a single Au adatom on Ru(0001), with a full layer of H in fcc hollows / rev-vdW-DF2 (remark: the same calculation in r2SCAN+rVV10 missed its lab check on metal adatoms) / energy change on adsorbing an isolated atom on the surface (negative if bound) -2.174 eV
tetragonal (P42/nmc) HfO2 with Gd on 6.25% of the cation sites and compensating vacancies on 1.56% of the O sites, clamped to the polar phase's (001) plane at -2% biaxial strain, in its own lowest orientation, one quasi-random Hf30Gd2O63 cell / r2SCAN+rVV10 / average Bader charge of Gd 2.22 e / average Bader charge of Hf 2.73 e / average Bader charge of O -1.37 e
amorphous Al2O3 on amorphous InGaZnO4, O vacancy with added N (charge -1; 2.5 Å into the amorphous InGaZnO4 from the interface; nearest its centre are N at 0.0 Å, Ga at 1.9 Å and Zn at 1.9 Å) in a stack / PBEsol on HSE06 geometries (remark: atoms' shifts narrowly missed their lab check; one small model of the interface; includes a wider rearrangement of the stack) / initial-state O 1s XPS shift produced by the defect at a single atomic site 3.1 Å from its center -0.30 eV / initial-state O 1s XPS shift produced by the defect at a single atomic site 3.2 Å from its center -0.35 eV / initial-state O 1s XPS shift produced by the defect at a single atomic site 3.3 Å from its center -0.02 eV / defect-induced chemical shift of the oxygen 1s binding energy (initial state, one atom, 3rd highest value among 3 environments at 3.4 Å from the defect centre) -0.95 eV / defect-induced initial-state O 1s binding-energy shift for one atom 3.4 Å from the defect center (2nd highest value among 3 site types at that distance) -0.24 eV / defect-induced ΔEB(O 1s) (initial state, one atom 3.4 Å from the defect center, highest of 3 distinct values there) -0.17 eV
α-cristobalite SiO2(101) with 4.9 single silanols per nm², surface O atom (bonded to Si, and to Hf of the adsorbate; 0.1 Å above the adsorbate-free surface's top heavy atom) beside the adsorbed product of the step O-Hf(MeCp)2(OMe)* + H2O + H2O → O-Hf(MeCp)2(OH)* + MeOH + H2O (earlier: Hf(MeCp)2Me(OMe) binds at O-H and loses Me as CH4), coverage 0.61 per nm² / HSE06 ΔSCF on r2SCAN+rVV10 geometries (remark: its lab check passed, but had no case like this; the product may have lower forms) / EB(O 1s) (adsorbate-free surface E_vac = 0, calibrated to one experimental line) 536.42 eV / O 1s binding energy shift relative to the substrate peak -1.53 eV
gas-phase dissociative electron attachment e⁻ + RuCpEt(CO)2 → RuCpEt(CO)⁻ (rearranged) + CO / r2SCAN-D4//ωB97X-D3(BJ) (remark: not checked against measurements) / thermodynamic threshold (T = 0 K) 1.00 eV
gaseous MoF4(OH), name: tetrafluoro(hydroxo)molybdenum / PBE0-D3(BJ)//ωB97X-D3(BJ) (remark: not checked against measurements; a structure keeps a stray imaginary mode) / adiabatic ionization energy (AIE) 9.51 eV
Ti(cyclo[CCHCHCHCH]) adsorbed on Al-terminated γ-TiAl(110) / r2SCAN+rVV10//rev-vdW-DF2 (remark: the same calculation in rev-vdW-DF2 missed its lab check; the slab's lower magnetic state isn't used) / formation energy E_f with respect to solid titanium and gaseous CH₄ and H₂ 5.26 eV
gaseous NO, name: nitric oxide / binary-encounter-Bethe (BEB) theory on Hartree-Fock orbitals with an ωB97M-V threshold (remark: not checked against measurements) / total electron ionization (EI) cross-section maximum 2.72 Å² / peak position of the electron-impact ionization cross section 102 eV